We ran DFT-r2SCAN on the hexagonal CrAs (10-10) surface (P63/mmc) and found that its surface energy is 1.38 J/m².

When tetragonal Fe6CoGe (P4/mmm) is calculated with r2SCAN, for the best-conducting or the mean polarisation (remark: above a zero of ε1 at 6.29 eV that is too damped to count), the energy of the lowest plasmon for the best-conducting or the mean polarisation is 16.69 eV.

When the (211) surface of Al2SbAs (I-42d) is calculated with DFT-r2SCAN, the surface energy is 0.82 J/m².

We ran DFT-r2SCAN on monoclinic ZnGeAsP (Cc) (temperature: 300) and found that its lattice thermal conductivity in its best direction at 300 K by the Boltzmann equation in r2SCAN is 23.53 W/(m K), its mean lattice thermal conductivity with one isotope of each element at 300 K by the Boltzmann equation in r2SCAN is 23.20 W/(m K), its share of the heat-carrying phonons' scattering that is by four-phonon collisions in r2SCAN at 300 K is 7 %, its free path beyond which half of the heat is carried at 300 K by the Boltzmann equation in r2SCAN is 247.7 nm, its lattice thermal conductivity along a at 300 K by the Boltzmann equation in r2SCAN is 22.46 W/(m K) and its lattice thermal conductivity along b at 300 K by the Boltzmann equation in r2SCAN is 20.89 W/(m K).

We ran DFT-PBEsol on the monoclinic Ti5Sn2 (401) surface (C2/m) and found that its work function is 4.21 eV.

When monoclinic Sc3Zr2N4 (C2/m) is calculated with DFT-PBEsol, the phonon-limited resistivity at 300 K along the best direction is 31.39 μΩ cm, the ratio of the highest to the lowest resistivity by direction is 1.39, the phonon-limited resistivity at 77 K by Ziman's formula is 2.21 μΩ cm, the rise of the phonon-limited resistivity with temperature at 300 K is 0.467 % per K, the Drude lifetime of the electrons at 300 K is 14.4 fs and the plasma energy in PBEsol is 3.11 eV.

We ran DFT-r2SCAN on Zr4CuO2 (Cmcm) and found that its bulk modulus is 172 GPa.

When zinc-blende BeTe (temperature: 300) is calculated with Boltzmann equation in the hybrid HSE06, the mean lattice thermal conductivity at 300 K by the Boltzmann equation in HSE06 is 87.22 W/(m K), the lattice thermal conductivity in its worst direction at 300 K by the Boltzmann equation in HSE06 is 87.22 W/(m K), the ratio of the best direction's lattice thermal conductivity to the worst's at 300 K by the Boltzmann equation in HSE06 is 1.00, the mean width of the phonons, as a share of their frequency, at 300 K by the Boltzmann equation in HSE06 is 0.18 % and the share of the lattice thermal conductivity that is tunnelling between modes at 300 K by the Boltzmann equation in HSE06 is 0.24 %.

When Nd2S3 (Pnma) is calculated with DFT-r2SCAN, the volume is 23.9 Å³ per atom.

When the rhombohedral Bi2MgTe4 (0001) surface (R-3m) is calculated with r2SCAN+rVV10, the ionization energy is 5.42 eV.

When gamma-LiBO2 is calculated with AMSET without the carriers' screening of phonons (r2SCAN's bands fitted to HSE06's, with spin-orbit coupling), the mobility of electrons at 300 K by AMSET is 194 cm²/(V s), the peak power factor with electrons at 300 K by AMSET is 3.4 μW/(cm K²), the Seebeck coefficient with 10¹⁹ electrons per cm³ at 300 K by AMSET is -186 μV/K, the peak figure of merit with electrons at 300 K for an assumed lattice is 0.10, the mobility of electrons at 300 K by AMSET along the second-best axis is 173 cm²/(V s) and the rate at which polar phonons scatter electrons in the pure crystal at 300 K is 13.4 per ps.

We ran r2SCAN+rVV10 on Bi2TeS2 (R3m) and found that its calculated least direct gap is 0.94 eV.